Simulation summary

## a-HfO2 with a crystalline MoZrN2 overlayer
DFT (r2SCAN) results
remark: a learned potential made the glass
metal work function after separation from the dielectric: 2.815 eV
unrelaxed work of adhesion: 2.456 J/m2

## RuAl–Ga2AsP (001) interface
DFT (r2SCAN) results
interfacial energy γ: 1.03 J/m2

## a-ZrO2 with a CuNi overlayer
DFT (r2SCAN) results
remark: a learned potential made the glass; this method failed a lab check: effective work function on HfO₂
effective workfunction Φ_eff: 4.288 eV

## B2 PrCd (110)/cubic Y2O3 (110) interface
r²SCAN+rVV10 with HSE06 band edges results
remark: this method failed a lab check: a barrier's change between two metals on one substrate; 4f levels left out
n-type SBH: 1.12 eV
p-type SBH: 4.56 eV

## tetragonal InGaSb2 (100) [zincblende (110)]/cubic GaP (110)
r²SCAN+rVV10 with HSE06 band edges results
band offset VBM(InGaSb2) − VBM(GaP): 0.95 eV
band offset CBM(InGaSb2) − CBM(GaP): -1.15 eV

## interfacial K interstitial in the abrupt model of SiO2 on Si(110), 1.59×10¹⁴/cm²
DFT (r2SCAN) results
remark: another sort of site lies lower; a nearly equal site gives another shift; includes band bending; a lone dopant may differ; an idealized interface; this method failed its lab check
dopant-induced potential step at the SiO2/Si interface (positive when SiO2 bands rise relative to Si): -2.50 eV

## AlSb–In0.75Ga0.25As0.75Sb0.25 heterointerface, coherently strained to (001)-oriented GaSb
HSE06 + SOC results
band offset CBM(In0.75Ga0.25As0.75Sb0.25) − CBM(AlSb): -1.298 eV
band offset VBM(AlSb) − VBM(In0.75Ga0.25As0.75Sb0.25): -0.047 eV
calculated Eg(AlSb): 1.456 eV
calculated Eg(In0.75Ga0.25As0.75Sb0.25): 0.110 eV

## cubic ScB12 (110)/cubic Rb2SnCl6 (110) interface
r²SCAN+rVV10 with HSE06 band edges results
remark: this method failed a lab check: a barrier's change between two metals on one substrate
n-type SBH: 0.49 eV
p-type SBH: 3.28 eV

## Au (111) bonded to Ca-terminated CaTiO3 (010)
r²SCAN+rVV10 with HSE06 band edges results
n-type SBH: 2.01 eV

## 1L-MoSTe/1L-W0.25Mo0.75S2
r²SCAN+rVV10 with HSE06 band edges results
remark: this method failed a lab check: barrier for holes
band offset VBM(Mo0.75W0.25S2) − VBM(MoSTe): -1.346 eV

## Sn–Si (110) interface
r²SCAN with HSE06 band edges results
n-type SBH: 0.64 eV
p-type SBH: 0.48 eV
experiment: Sn on Si: Schottky barrier for electrons 0.58 eV (100 to 200 K, n-type, polycrystalline contact, (111) and (100) faces, C-V)

## Ni3B–GaN (10-10) interface
DFT (r2SCAN) results
interfacial energy γ: 1.98 J/m2